Calculated properties

PBE0-D3(BJ) on r²SCAN+rVV10 geometries gives one Ar atom in amorphous SiBCN with 8% H (modelled as Si28B24N54C8H10) (remark: not checked against measurements; the glass is a bond-switching model; in some cells counted from a lower form of the glass) an activation energy for diffusion, from the most stable site to the top of the easiest path through the glass (median of 5 cells) of 1.69 eV.
r²SCAN+rVV10 gives the etch step (*CH2)SiF2(CH3) + HF(g) + NH3(g) → *CH3 + NH3(g) + SiF3(CH3)(g) (HF breaking the last Si-C back bond, with NH3 as the proton's relay) on α-cristobalite SiO2(101) with 4.9 single silanols per nm² (1.63 nm² cell) a ΔE_ZPE (separated reactants → separated products) of 0.07 eV.
r²SCAN molecular dynamics gives the recoil ejection of Cl from the surface of (2×1)-reconstructed Si0.5Ge0.5(100) surface with every dimer atom capped by a single Cl (PKA: outermost Cl with 1 Cl–Ge bond to the surface, E_PKA = 4.012 eV, direction: outward normal, cell: 1.22 nm², temperature: 0 K, one trajectory) a maximum restoring force on the Cl atom of 2.34 eV/Å, an upward displacement of the Cl atom at maximum force of 0.58 Å, a θ_exit (from the surface normal, as the Cl comes clear) of 20 deg, a tangential kinetic energy of the chlorine atom as it breaks free of the surface of 0.05 eV, a slab kinetic energy at the moment of Cl escape of 0.15 eV and a maximum atomic displacement in the slab as the Cl atom clears the surface of 0.41 Å.
HSE06+rVV10 on r²SCAN+rVV10 geometries predicts that one Cr atom on a free-standing octahedral (1T) PtS2 monolayer missing one S atom from the upper face and a nearest S atom from the lower face (remark: not checked against measurements; may not be converged; the empty opening is metastable; the highest hop lies on one face, not in the crossing; leaving the opening costs more; a lower state that displaces an atom of the sheet isn't counted) has a permeation barrier across the sheet, referenced to the lowest-energy site of 0.04 eV.
HSE06 predicts that V_{Al} in alpha-aluminum(III) oxide (total magnetization (μB): 3 for q = 0, 2 for q = -1) (remark: the spin is unsure; such values missed their lab check) has a structural relaxation energy of the q = 0 state from the atomic positions of the q = -1 state of 1.12 eV, a Huang–Rhys S of the final charge state 0 after a vertical transition at the geometry of charge state -1 of 16, an effective phonon energy at charge 0, 0/-1 configuration coordinate of 60 meV, a structural relaxation energy of the q = -1 state from the atomic positions of the q = 0 state of 1.05 eV, a Huang–Rhys S of the final charge state -1 after a vertical transition at the geometry of charge state 0 of 14 and an effective phonon energy at charge -1, 0/-1 configuration coordinate of 61 meV.
transition-state theory on HSE06-D3(BJ)//r²SCAN+rVV10 predicts that bis(acetylacetonato)dioxomolybdenum adsorbed on NH2/NH-terminated amorphous Si3N4 (4.3 NH2/nm², 4.3 NH/nm²) (in-plane cell area 2.33 nm², pressure of the gas 10 Pa) (remark: not checked against measurements; one patch of a glass that a learned potential made; the slab has a lower form) has a log10 of the equilibrium site occupancy (fraction of sites) by the intact molecule at 250 °C, neglecting reactions of -3.3.
r²SCAN+rVV10 gives monoclinic ZrO2, space group P21/c, with Ga on 6.25% and Ta on 6.25% of cation sites (no applied stress, one SQS realization with cell contents Zr28Ga2Ta2O64) a Bader charge of Ga (average) of 2.02 e, a Bader charge of Zr (average) of 2.68 e, a Bader charge of Ta (average) of 3.04 e and a Bader charge of O (average) of -1.33 e.
HSE06 predicts that fluorine substituting for oxygen in amorphous InGaZnO4 with a low density of 5.53 g/cm³ (remark: a learned potential made the glass; not checked against measurements; some of its traps are shallow in r2SCAN, and may ionise in a larger cell) has a site-to-site standard deviation of the +1/-1 thermodynamic transition level of 0.26 eV.
ωB97M-V//ωB97X-D3(BJ) predicts that the gas-phase dissociative electron attachment e⁻ + CH2=CMeCOOMe → CH3C(CH2)C(O)OCH2 + H⁻ (parent molecule: methyl methacrylate) (remark: not checked against measurements; a structure keeps a stray imaginary mode) has a 0 K thermochemical threshold energy of 3.41 eV.
binary-encounter-Bethe (BEB) theory on Hartree-Fock orbitals with an ωB97M-V threshold predicts that gaseous H2NCH2CH2NH2 (name: ethylenediamine) (remark: not checked against measurements) has an electron-impact total ionization cross section (TICS) at 70 eV of 10.4 Å², an electron-impact total ionization cross section (TICS) at 100 eV of 10.2 Å², an electron-impact total ionization cross section (TICS) at 200 eV of 8.24 Å², an electron-impact total ionization cross section (TICS) at 500 eV of 4.88 Å² and an electron-impact total ionization cross section (TICS) at 1000 eV of 2.97 Å².
optB88-vdW//rev-vdW-DF2 gives Ti(N(CH3)2)2 adsorbed on Si-terminated TiSi(210) (axes b < c < a) (remark: the same calculation in rev-vdW-DF2 missed its lab check) an E_f (vs. Ti(s), CH4(g), NH3(g), H2(g)) of 1.15 eV.
r²SCAN+rVV10 predicts that dicarbonyl(cyclopentadienyl)(ethyl)ruthenium adsorbed on a-Ta2O5 slab with 4.7 surface OH per nm² (1.27 nm² surface unit cell) (remark: not checked against measurements; one patch of a glass that a learned potential made; the slab has a lower form) has a molecular ΔE_ads (negative for binding) of -1.15 eV.